Computed values

formula, system, theory, remark, "reaction energy, ΔE [eV]"
Si DB backed by three Si atoms near the Si(001)/Al2O3 interface, "0.9 Å into the Si from interface 1, the upper (001) face of Si against Al2O3, total charge 0, reaction: Si-H + H′2 → Si-H′ + HH′", RPBE, one path at one site in one model; the same calculation in HSE06 missed its lab check, 0.00
"O vacancy near the interface between monoclinic HfO2(001) and amorphous SiO2, HfO2 on top", "2.2 Å into the amorphous SiO2 from interface 1, total charge 0, reaction: among the atoms of Si-Si + HF, a step that breaks Hf-F, O-Si, Si-F, Si-O and Si-H and forms Si-H and Si-F", HISS, one path at one site in one model; not checked against measurements, 2.08